Calculated properties

Compound & Symmetry & Case & Functional & Remark & Result \\
\hline
K₃Na₂Cl₅ & Immm & ε_[010] = +1%, uniaxial & GGA-PBEsol & - & energy relative to the unstrained cell 0.097 meV/atom; uniaxial stress, positive in tension 0.425 GPa \\
GaB₃N₂P₂ & Imm2 & +1.6% biaxial strain in (010), no Poisson relaxation & MACE-MPA-0+D3(BJ) (machine-learned potential) & doubtful: it relaxed to a cell whose proportions differ from the given one's by over 8% & energy relative to the unstrained cell 10.02 meV/atom; mean in-plane stress, positive in tension 7.716 GPa \\
otavite (cadmium(II) carbonate) & R3̄c & (101̄0)-plane biaxial strain: +0.75% & r²SCAN & - & energy relative to the unstrained cell 0.413 meV/atom; mean in-plane stress, positive in tension 0.994 GPa \\
gallium monophosphide & R3̄m & (112̄0)-plane biaxial strain: -1% & MACE-MPA-0+D3(BJ) (machine-learned potential) & - & energy relative to the unstrained cell 2.115 meV/atom; mean in-plane stress, positive in tension -1.667 GPa \\
cubic cadmium(II) telluride & - & ε_[111] = -1.2%, uniaxial & bond-order (force field) & - & energy relative to the unstrained cell 0.772 meV/atom; uniaxial stress, positive in tension -0.601 GPa \\
AgCu₂Sn & P6̄m2 & (0001)-plane biaxial strain: +0.8% & PET-OMAD-S (machine-learned potential) & - & energy relative to the unstrained cell 0.862 meV/atom; mean in-plane stress, positive in tension 1.058 GPa \\
HfZrGe2O8 & I-4 & +1.5% biaxial strain in the (001) plane, other dimensions held & GGA-PBEsol & - & energy relative to the unstrained cell 7.821 meV/atom; mean in-plane stress, positive in tension 8.330 GPa \\
α-quartz silicon(IV) oxide & P3₁21 & -3% biaxial strain in (0001), no Poisson relaxation & GGA-PBEsol & - & energy relative to the unstrained cell 6.721 meV/atom; mean in-plane stress, positive in tension -2.832 GPa \\
wurtzite InP & P63mc & +4.5% uniaxial strain along [0001], other dimensions held & revPBE & - & energy relative to the unstrained cell 18.25 meV/atom; uniaxial stress, positive in tension 4.521 GPa \\
Sn₃PtSe₈ & P3̄m1 & (0001)-plane biaxial strain: +1.6% & r²SCAN+rVV10 & - & energy relative to the unstrained cell 5.327 meV/atom; mean in-plane stress, positive in tension 2.104 GPa \\
barium indium tantalate & P4/mmm & -1.5% biaxial strain in (110), no Poisson relaxation & GGA-PBEsol & - & energy relative to the unstrained cell 7.210 meV/atom; mean in-plane stress, positive in tension -5.648 GPa \\
TiMoS4 & P-6m2 & +2.25% shear strain between [11-20] and [1-100] & GFN1-xTB (tight binding) & - & energy relative to the unstrained cell 1.232 meV/atom; shear stress 1.004 GPa \\
CdZnW₂O₈ & P2 & +1.6% biaxial strain in (100), no Poisson relaxation & PBEsol+U & - & energy relative to the unstrained cell 5.202 meV/atom; mean in-plane stress, positive in tension 4.675 GPa \\
tetragonal rutile tin(IV) oxide & - & (001)-plane biaxial strain: -0.8% & GGA-PBEsol & - & energy relative to the unstrained cell 1.631 meV/atom; mean in-plane stress, positive in tension -2.365 GPa \\
GaInAsSb & P3m1 & (0001)-plane biaxial strain: +0.75% & r²SCAN & - & energy relative to the unstrained cell 1.164 meV/atom; mean in-plane stress, positive in tension 0.858 GPa \\
CoNi₃Si₈ & Pmmm & ε_[001] = +3.6%, uniaxial & GFN1-xTB (tight binding) & - & energy relative to the unstrained cell 4.046 meV/atom; uniaxial stress, positive in tension 2.254 GPa \\